Calculations on a Zn atom (bonded to 4 O at 1.88 to 2.19 Å) in amorphous 1:1:4 indium-gallium-zinc oxide (defect-free, quenched sample 4) with HSE06 on r²SCAN geometries (remark: such values missed their lab check; a learned potential made the glass) yield an electric quadrupole interaction constant C_Q(⁶⁷Zn) of -33.1 MHz. With DFT-r2SCAN, we obtain for a Zn atom (bonded to 4 O; 3.87 Å from the defect) at interstitial H (charge -1; as H on metal; nearest metals Ga at 1.7 Å, Zn at 2.0 Å, Zn at 2.4 Å, Zn at 2.8 Å and Zn at 3.2 Å) in amorphous 2:1:3 indium-gallium-zinc oxide (remark: such values missed their lab check; a learned potential made the glass; usually not the lowest form at this charge) an electric quadrupole interaction constant C_Q(⁶⁷Zn) of -15.8 MHz and a quadrupolar asymmetry parameter ηQ of 0.72. With HSE06 on r²SCAN geometries, we obtain for a Zn atom (bonded to 4 O; 3.35 Å from the defect) at an O vacancy holding two H (charge +2; as one H on metal and a hydroxyl; the missing O was bonded to 1 In and 2 Ga; nearest metals Ga at 2.0 Å, In at 2.0 Å, Ga at 2.5 Å, Zn at 3.5 Å and Ga at 3.5 Å) in amorphous 2:3:1 indium-gallium-zinc oxide (remark: such values missed their lab check; a learned potential made the glass) an electric quadrupole interaction constant C_Q(⁶⁷Zn) of -22.0 MHz. Calculations on a Zn atom (bonded to 4 O; 3.63 Å from the defect) at interstitial H (charge -1; as H on metal; nearest metals In at 1.8 Å, In at 1.9 Å, Zn at 2.9 Å, In at 3.0 Å and Zn at 3.4 Å) in amorphous In-Zn-O with In:Zn = 2:1 with LAK on r²SCAN geometries (remark: such values missed their lab check; a learned potential made the glass; usually not the lowest form at this charge; the sign means little, as η is near 1) yield an electric quadrupole interaction constant C_Q(⁶⁷Zn) of 24.4 MHz. Calculations on a Zn atom (bonded to 4 O; 2.47 Å from the defect) at interstitial H (charge -1; as a hydroxyl; nearest metals Ga at 2.3 Å, Zn at 2.5 Å, Ga at 2.7 Å, Ga at 2.8 Å and Zn at 3.0 Å) in a-InGaZnO4 at a low density of 4.75 g/cm³ with HSE06 on r²SCAN geometries (remark: such values missed their lab check; a learned potential made the glass; it may ionize in a larger cell; metals trap two of the electrons, and in HSE06 such forms are almost never as stable as charge +1; includes a lasting rearrangement of the glass) yield an electric quadrupole interaction constant C_Q(⁶⁷Zn) of 18.4 MHz. Calculations on a Zn atom (bonded to 5 O at 1.92 to 2.23 Å) in amorphous 1:1:2 indium-gallium-zinc oxide (defect-free, quenched sample 2) with DFT-r2SCAN (remark: such values missed their lab check; a learned potential made the glass) yield an electric quadrupole interaction constant C_Q(⁶⁷Zn) of -18.0 MHz and a quadrupolar asymmetry parameter ηQ of 0.59. Calculations on a Zn atom (bonded to 4 O; 2.62 Å from the defect) at interstitial H (charge -1; as H on metal; nearest metals Ga at 1.5 Å, Zn at 2.6 Å, Ga at 3.0 Å, Ga at 3.0 Å and Ga at 3.1 Å) in amorphous 1:3:2 indium-gallium-zinc oxide with LAK on r²SCAN geometries (remark: such values missed their lab check; a learned potential made the glass; usually not the lowest form at this charge) yield an electric quadrupole interaction constant C_Q(⁶⁷Zn) of 15.8 MHz. Calculations on a Zn atom (bonded to 4 O; 3.92 Å from the defect) at an O vacancy (charge +2; the missing O was bonded to 4 Zn; nearest metals Zn at 2.1 Å, Zn at 2.5 Å, Zn at 2.6 Å, Zn at 2.7 Å and Zn at 3.7 Å) in amorphous In-Zn-O with In:Zn = 1:5 with LAK on r²SCAN geometries (remark: such values missed their lab check; a learned potential made the glass; includes a lasting rearrangement of the glass) yield an electric quadrupole interaction constant C_Q(⁶⁷Zn) of -20.1 MHz. Calculations on a Zn atom (bonded to 4 O at 1.97 to 2.06 Å) in amorphous In-Zn oxide (In:Zn = 1:3) (defect-free, quenched sample 3) with HSE06 on r²SCAN geometries (remark: such values missed their lab check; a learned potential made the glass; the sign means little, as η is near 1) yield an electric quadrupole interaction constant C_Q(⁶⁷Zn) of 19.0 MHz. With LAK on r²SCAN geometries, we obtain for a Zn atom (bonded to 4 O; to 5 O without the defect; 3.90 Å from the defect) at an O vacancy holding two H (charge +2; as one H on metal and a hydroxyl; the missing O was bonded to 2 Ga and 1 Zn; nearest metals Ga at 1.4 Å, Zn at 1.9 Å, Ga at 2.3 Å, Zn at 3.6 Å and Zn at 3.6 Å) in amorphous Ga-Zn-O with Ga:Zn = 1:5 (remark: such values missed their lab check; a learned potential made the glass; includes a lasting rearrangement of the glass) an electric quadrupole interaction constant C_Q(⁶⁷Zn) of 25.5 MHz. With LAK on r²SCAN geometries, we obtain for a Zn atom (bonded to 4 O; 3.71 Å from the defect) at interstitial H (charge -1; as H on metal; nearest metals Ga at 1.6 Å, Zn at 2.1 Å, In at 2.7 Å, Zn at 3.2 Å and Ga at 3.3 Å) in amorphous 1:3:6 indium-gallium-zinc oxide (remark: such values missed their lab check; a learned potential made the glass; usually not the lowest form at this charge; includes a lasting rearrangement of the glass) an electric quadrupole interaction constant C_Q(⁶⁷Zn) of -23.9 MHz. With DFT-r2SCAN, we obtain for a Zn atom (bonded to 4 O; 3.70 Å from the defect) at interstitial H (charge -1; as H on metal; nearest metals Ga at 1.6 Å, In at 2.1 Å, Ga at 2.9 Å, Ga at 3.3 Å and Ga at 3.7 Å) in amorphous 2:1:1 indium-gallium-zinc oxide (remark: such values missed their lab check; a learned potential made the glass; usually not the lowest form at this charge; includes a lasting rearrangement of the glass) an electric quadrupole interaction constant C_Q(⁶⁷Zn) of -20.7 MHz and a quadrupolar asymmetry parameter ηQ of 0.27.